Computed values

* LuGaGe in P-6m2: WC DOS within ~0.2 eV of E$_{F}$ 0.296 states/eV per atom, average Fermi velocity 6.374 10⁵ m/s